Computed values

BH_ads → B_ads + H_ads on the (110) surface of molybdenum
functional: RPBE//rev-vdW-DF2
intrinsic activation energy of the surface step, from the adsorbed reactant: 0.44 eV

Rh(CO)$_{2}$(a) → Rh(CO)(a) + CO(a) on the rhodium (111) surface
functional: rev-vdW-DF2
remark: this method missed its lab check
intrinsic activation energy of the surface step, from the adsorbed reactant: 0.29 eV

reaction Ru(cymene)(chd)* → Ru(cyclo[C(CH(CH3)2)CHCHC(CH2)CHCH])(chd)* + H* on Ru(0001) precovered with 3.8 NH per nm², 1.59 nm² cell, chd: 1,3-cyclohexadiene, cymene: p-cymene
functional: optB88-vdW//rev-vdW-DF2
remark: the same calculation in rev-vdW-DF2 missed its lab check on clean surfaces' barriers
intrinsic activation energy of the surface step, from the adsorbed reactant: 0.74 eV

Ti(NH$_{3}$)Cl$_{3}$* → Ti(HCl)(NH$_{2}$)Cl$_{2}$* on N/Ti-terminated TiN(100)
functional: r2SCAN+rVV10//rev-vdW-DF2
remark: the same calculation in rev-vdW-DF2 missed its lab check; further bonds break past the saddle
intrinsic activation energy of the surface step, from the adsorbed reactant: 1.79 eV

the reaction cyclo[C(CH3)CH2CH2CH2CH]* → cyclo[C(CH3)CH2CH2CHCH]* + H* on Ir(211)
functional: rev-vdW-DF2
remark: this method missed its lab check
intrinsic activation energy of the surface step, from the adsorbed reactant: 0.26 eV
energy of the activated complex relative to the reactant in the gas phase: -1.98 eV

NH$_{2}$* → NH* + H* on C49 TiSi$_{2}$(021) (Si-terminated, a < c < b setting)
functional: r2SCAN+rVV10//rev-vdW-DF2
remark: the same calculation in rev-vdW-DF2 missed its lab check
intrinsic activation energy of the surface step, from the adsorbed reactant: 1.31 eV